First-principles data

HSE12s run on CaAg6Ge2 (P4/mmm, No. 123), -1% isotropic strain within the (001) plane finished: DOS within ~0.2 eV of E_F = 0.246 states/eV per atom, elastic strain energy = 1.070 meV/atom, average in-plane normal stress (+ tensile, − compressive) = -0.868 GPa
DFT (r2SCAN) run on GeSi6C (Amm2, No. 38), uniaxially strained by +1.5% along [001], zero transverse strain finished: DOS within ~0.2 eV of E_F = 0.059 states/eV per atom, elastic strain energy = 2.179 meV/atom, σ (uniaxial, tension positive) = 2.659 GPa
hybrid DFT (HSE06) run on Sr3Tl (P4/mmm, No. 123), using the Sr3Al cell parameters (remark: doubtful) finished: DOS within ~0.2 eV of E_F = 0.579 states/eV per atom, average Fermi velocity = 4.459 10⁵ m/s
DFT (r2SCAN) run on Ni4Cu3Zn (I4/mmm, No. 139) (remark: doubtful: the average over energy may be far from the value at the Fermi level itself, and can even change the other way) finished: DOS within ~0.2 eV of E_F = 1.174 states/eV per atom
DFT (r2SCAN) run on RuNi2Al3 (P-3m1, No. 164), -0.75% isotropic strain within the (11-20) plane finished: DOS within ~0.2 eV of E_F = 0.483 states/eV per atom, elastic strain energy = 1.566 meV/atom, average in-plane normal stress (+ tensile, − compressive) = -2.804 GPa
hybrid DFT (HSE06) run on Ti2TaMoRh2 (P4mm, No. 99) finished: DOS within ~0.2 eV of E_F = 0.621 states/eV per atom
DFT (PBEsol) run on Ru3Ni2Al5 (P2/m, No. 10), -0.75% isotropic strain within the (001) plane finished: DOS within ~0.2 eV of E_F = 0.244 states/eV per atom, elastic strain energy = 1.653 meV/atom, average in-plane normal stress (+ tensile, − compressive) = -2.788 GPa
hybrid DFT (HSE06) run on Ta8In (I4/mmm) finished: DOS within ~0.2 eV of E_F = 0.774 states/eV per atom
DFT (PBEsol) run on Zr4P3O (Cmmm, No. 65) finished: DOS within ~0.2 eV of E_F = 0.515 states/eV per atom
rSCAN run on Au3In4Sn (P4mm, No. 99), using the Cu3In4Sn cell parameters (remark: doubtful) finished: DOS within ~0.2 eV of E_F = 0.360 states/eV per atom
rev-vdW-DF2 run on NbMoTe4 (R3m, No. 160), pressure: 1.5 GPa finished: DOS within ~0.2 eV of E_F = 0.513 states/eV per atom
DFT (PBEsol) run on WTi2Ge2Si4 (C2/m), on the lattice of WMo2Ge2Si4 finished: DOS within ~0.2 eV of E_F = 0.423 states/eV per atom